| crystal | system | theory | remark | A_iso(¹³C) [MHz] | dipolar ¹³C hyperfine coupling constant T (A∥ = a_iso + 2T) [MHz] |
|---|---|---|---|---|---|
| 4H-silicon carbide | point defect Mn_Si, 4H polytype, charge -1, spin 2, on the quasi-cubic site of Si, about Cs symmetry, nucleus: C with 3 Si at 1.83 to 1.87 Å and 1 Mn at 2.01 Å, 2.01 Å from the atom with the most spin | r2SCAN on HSE06 geometries | in a test radical the isotropic part was over 25% off the all-electron value | -7.46 | -1.30 |